formula  space group  functional  elastic modulus C13 [GPa]  elastic modulus C33 [GPa]  elastic modulus C44 [GPa]  Poisson's ratio (Voigt–Reuss–Hill average)  aggregate compressional wave velocity VP [km s⁻¹]  polycrystalline transverse sound velocity [km s⁻¹]
SrAlSn  P-6m2  HSE  15.03  55.60  28.41  0.217  4.307  2.589